Q: What does r²SCAN+D3(BJ) give for monoclinic gallium(III) oxide?
A: The calculated band gap is 3.02 eV.
When Ga2O3 (C2/m) is measured, the band gap is 4.8 eV.

Q: What does PBE give for GeSiO4 (P21/c)?
A: The volume is 8.9 Å³/atom.

Q: What does PBE+D3(BJ) give for Bi substituting for Te in Sn2SSe2Te (P3m1) (under -1% of biaxial strain in the (0001) plane (on the ordered crystal's own axes), 1 in 4)?
A: The lattice constant a is 3.816 Å and the change in volume per atom is -0.168 %.

Task: estimate the PET-OMAD-S (machine-learned potential) result for AlIn₂P₃ (Cc, No. 9).
Answer: formation energy -0.32 eV/atom

Task: estimate the PBEsol result for the (110) surface of InN (F-43m) (10.6 Å film).
Answer: electron affinity 4.84 eV
Measurements on InN (P63mc) find an electron affinity of 5.7 eV.

Task: estimate the rSCAN result for a neutral N vacancy (V_N) in WTaCN (Pmm2, No. 25) (supercell of 32 atoms).
Answer: density of states within about 0.4 eV of the Fermi level 0.210 states/eV per atom

Task: estimate the PBE+D3(BJ) result for a nanosheet of SnTiS₄ (C2/m, No. 12) (1L).
Answer: electron affinity 6.28 eV

Task: estimate the SevenNet-0+D3(BJ) (machine-learned potential) result for a nanosheet of In₆Se₅S (Cm, No. 8) (2L).
Answer: cleavage energy 0.29 J/m2

Task: estimate the PBE result for the (1 0 0) VTiO₄ surface (I4̄m2, No. 119) (5.7-Å-thick slab).
Answer: net magnetic moment 0.13 μB/atom

Task: estimate the HSE06 result for the (1 1 0) magnesium silicide surface (Fm3̄m, No. 225) (11.2-Å-thick slab).
Answer: ionization energy 4.22 eV

Task: estimate the PBEsol result for the (101) surface of KInTe2 (I4/mcm) (5.5 Å film).
Answer: surface energy 0.17 J/m2

Task: estimate the PBEsol result for ZnMgSi₂As₄ (I4̄, No. 82).
Answer: calculated band gap 1.07 eV

Q: What does PBE+D3(BJ) give for the (112̄0) magnesium silicon nitride surface (R3m, No. 160) (7.7-Å-thick slab)?
A: The ionization energy is 4.85 eV.

Q: What does PBE give for the (112̄0) Zn₂PI surface (P3m1, No. 156) (8.1-Å-thick slab) (remark: doubtful: it includes the strain energy of another functional's geometry)?
A: The surface energy is 0.23 J/m2.

Task: estimate the PBE result for a neutral O vacancy (V_O) in rutile-type ruthenium(IV) oxide (24-atom cell, Ru-rich growth conditions) (remark: doubtful: it includes the strain energy of another functional's geometry).
Answer: formation energy 1.99 eV

Q: What does r2SCAN give for a neutral W vacancy (V_W) in AlWNbC (P6̄m2, No. 187) (supercell of 32 atoms)?
A: The density of states within about 0.4 eV of the Fermi level is 0.349 states/eV per atom.

Task: estimate the MS2 result for the (112̄0) ordered In₀.₅Al₀.₅As surface (P3m1, No. 156) (4.1-Å-thick slab).
Answer: ionization energy 5.68 eV

Q: What does PBEsol give for a nanosheet of ordered W₀.₅Mo₀.₅S₂?
A: The electron affinity is 4.04 eV.

Q: What does GLLB-SC give for Bi4Se3SI4 (Pm) (remark: doubtful)?
A: The hole mass (harmonic mean over directions) is 2.763 m_e.

Task: estimate the LDA result for a neutral Ca-on-Cu antisite in CaCuF4 (I4/mcm) (24-atom cell, from the pure elements) (remark: doubtful: it includes the strain energy of another functional's geometry).
Answer: formation energy -8.60 eV

Q: What does r2SCAN give for a neutral Si vacancy in SiO2 (P6322) (36-atom cell)?
A: The net spin moment of the cell is 4 μB and the largest spin moment on one atom is 0.710 μB.

Q: What does PBEsol give for the (001) surface of TiGe2O6 (C2) (17.6 Å film) (remark: doubtful: it includes the strain energy of another functional's geometry)?
A: The surface energy is 0.39 J/m2.

Q: What does r2SCAN give for the (1 0 0) Al₃PAs₂ surface (I4̄m2, No. 119) (7.9-Å-thick slab)?
A: The ionization energy is 5.74 eV.

Q: What does MACE-MPA-0+D3(BJ) (machine-learned potential) give for a nanosheet of 1T-hafnium diselenide (2L)?
A: The cleavage energy is 0.48 J/m2.